DFT results

Calculations on C16H18RuS2 (P-1) with r2SCAN+rVV10 yield an energy above hull (E<sub>hull</sub>) of 157 meV/atom, a cohesive energy (E<sub>coh</sub>) of 4.88 eV per atom and a theoretical density of 1.81 g/cm³.

Calculations on NiU<sub>2</sub>O<sub>6</sub> (P321, no. 150) with r2SCAN+U yield an energy above hull (E<sub>hull</sub>) of 0.0 meV/atom and a theoretical density of 8.78 g/cm³.

With r2SCAN, we obtain for Zr<sub>2</sub>Pd<sub>9</sub>In (I4mm, no. 107) a N(E<sub>F</sub>) of 0.40 per eV per atom.

Calculations on NiPd<sub>2</sub>Sb<sub>4</sub> (C2/m, no. 12) with r2SCAN yield a density of states at the Fermi level with spin-orbit coupling of 0.41 per eV per atom.

Calculations on Na<sub>2</sub>Ga<sub>2</sub>SiS<sub>6</sub> (Fdd2, no. 43) with r2SCAN shifted to the HSE06 gap yield a refractive index n<sub>a</sub> at 589 nm of 2.18, a refractive index at 589 nm for light polarized along b of 2.16 and a refractive index n<sub>c</sub> at 589 nm of 2.15.

With r2SCAN+U, we obtain for Li3Mn4O8 (C2/m) an energy above hull (E<sub>hull</sub>) of 36 meV/atom and a theoretical density of 4.23 g/cm³.

Calculations on brookite (titania) with GW (G0W0@r2SCAN) yield a calculated band-gap energy of 3.92 eV. Experimentally, TiO2 (Pbca) has a band gap of 3.2 eV (brookite, approximate).

With r2SCAN, we obtain for Rh<sub>6</sub>Zn<sub>5</sub>P (Immm, no. 71) a N(E<sub>F</sub>) of 0.29 per eV per atom.

With r2SCAN+rVV10 shifted to the HSE06 gap, we obtain for BaTh₂S₅ (P2₁/c, monoclinic) a long-wavelength limit of the optical refractive index n<sub>∞</sub> of 2.58, an ion-clamped dielectric constant of 6.66, a real refractive index (589 nm) of 2.74, an optical anisotropy Δn in the long-wavelength limit of 0.019, a Δn at 589 nm of 0.033 and a threshold energy for direct absorption of 1 per micrometer of 3.19 eV.

With r2SCAN with spin–orbit coupling, we obtain for Heusler Ru<sub>2</sub>MnSi (Fm-3m, no. 225) a magnetocrystalline anisotropy constant of 2.92 MJ/m³ and a magnetocrystalline anisotropy energy of 0.93 meV per magnetic atom.

With r2SCAN, we obtain for Ca<sub>2</sub>Pd<sub>6</sub>GeB (R-3m, no. 166) a principal component of the electric field gradient at the boron site of -0.06 ×10²¹ V/m², a η<sub>Q</sub>(B) of 0.00, a magnitude of the B quadrupole coupling constant of 0.055 MHz and a highest nuclear quadrupole resonance frequency of boron of 0.028 MHz.

Calculations on C<sub>6</sub>H<sub>26</sub>As<sub>2</sub>Mn<sub>3</sub>N<sub>8</sub>S<sub>6</sub> (P-1, no. 2) with r2SCAN+rVV10 yield a conduction-band effective mass 22° off the bc-plane normal of 1.1 m_e, a m<sub>e</sub>* at 14° from b of 2.4 m_e and an electron effective mass at 2° from c* of 5.5 m_e.

Calculations on Pb<sub>2</sub>TmPaS<sub>6</sub> (R3, no. 146) with r2SCAN+rVV10 yield a hole eff. mass (ab plane) of 2.6 m_e and a c-axis hole mass m<sub>h</sub>,c of 2.4 m_e.

With r2SCAN, we obtain for K<sub>4</sub>NaMg<sub>3</sub>F<sub>12</sub> (Im-3m, no. 229) a reflectance (λ = 450 nm) of 2 %, a reflectance (λ = 550 nm) of 2 %, a reflectance (λ = 633 nm) of 1 % and a reflectance (λ = 650 nm) of 1 %.

With r2SCAN, we obtain for Y<sub>3</sub>Co<sub>3</sub>Cu (Cmcm, no. 63) a mean Bader effective charge Q<sub>B</sub> of Y of 1.46 e, a mean Bader effective charge Q<sub>B</sub> of Co of -1.20 e and a mean Bader effective charge Q<sub>B</sub> of Cu of -0.78 e.

Calculations on TiNbC (P3m1) with r2SCAN yield an interband imaginary permittivity ε″ at 3 eV of 15 and an interband imaginary permittivity ε″ at 5 eV of 11.

Calculations on Cu(NH<sub>3</sub>)<sub>5</sub>F<sub>2</sub>·NH<sub>3</sub> (P2<sub>1</sub>, no. 4) with r2SCAN+rVV10 shifted to the HSE06 gap yield a long-wavelength limit of the optical refractive index n<sub>∞</sub> of 1.52, an ion-clamped dielectric constant of 2.31, a real refractive index (589 nm) of 1.53, an optical anisotropy Δn in the long-wavelength limit of 0.012, a Δn at 589 nm of 0.013 and an Abbe value of 57.

With r2SCAN, we obtain for ScMnGe (Pnma) a magnitude of the Mn quadrupole coupling constant of 10.5 MHz, a highest nuclear quadrupole resonance frequency of manganese of 2.83 MHz, a principal component of the electric field gradient at the germanium site of 2.53 ×10²¹ V/m², a η<sub>Q</sub>(Ge) of 1, a magnitude of the Ge quadrupole coupling constant of 12.0 MHz and a highest nuclear quadrupole resonance frequency of germanium of 1.83 MHz.

Calculations on 99Ru Mössbauer spectroscopy of CaRu<sub>2</sub>C<sub>2</sub> (I4/mmm, no. 139) with r2SCAN yield a Ru Mössbauer shift δ (w.r.t. Ru metal) of -0.29 mm/s, a quadrupole coupling eQV_zz at the Ru site of 0.92 mm/s, a principal component of the electric field gradient at the ruthenium site of 11.8 ×10²¹ V/m² and a η<sub>Q</sub>(Ru) of 0.00.

Calculations on TlLaCdCl<sub>6</sub> (P-31c, no. 163) with r2SCAN+rVV10 yield a mean Bader effective charge Q<sub>B</sub> of Tl of 0.79 e, a mean Bader effective charge Q<sub>B</sub> of La of 2.13 e, a mean Bader effective charge Q<sub>B</sub> of Cd of 1.23 e and a mean Bader effective charge Q<sub>B</sub> of Cl of -0.69 e.

Calculations on Ce<sub>2</sub>Pt<sub>4</sub>Si<sub>2</sub>P (Cm, no. 8) with r2SCAN yield an average Bader volume per Ce atom of 19.2 Å³, an average Bader volume per Pt atom of 22.9 Å³, an average Bader volume per Si atom of 12.1 Å³ and an average Bader volume per P atom of 15.3 Å³.

Calculations on Sm2Ru3Sn5 (I-43m) with r2SCAN yield a Sm 5d projected DOS at the Fermi level (states/eV per Sm atom) of 0.51, a Ru 4d projected DOS at the Fermi level (states/eV per Ru atom) of 1.05, a Sn 5s projected DOS at the Fermi level (states/eV per Sn atom) of 0.071 and a Sn 5p projected DOS at the Fermi level (states/eV per Sn atom) of 0.59.

With r2SCAN+rVV10, we obtain for YMo6Te8 (R-3) an interband imaginary permittivity ε″ at 0.5 eV of 9.8, an interband imaginary permittivity ε″ at 0.75 eV of 6.2, an interband imaginary permittivity ε″ at 1 eV of 7.5, an interband imaginary permittivity ε″ at 1.25 eV of 8.5, an interband imaginary permittivity ε″ at 1.5 eV of 8.6 and an interband imaginary permittivity ε″ at 2 eV of 12.

Calculations on ordered GeSe<sub>0.8</sub>S<sub>0.2</sub> (C2/m, no. 12) with r2SCAN yield a mean Bader effective charge Q<sub>B</sub> of Ge of 0.75 e, a mean Bader effective charge Q<sub>B</sub> of Se of -0.72 e and a mean Bader effective charge Q<sub>B</sub> of S of -0.88 e.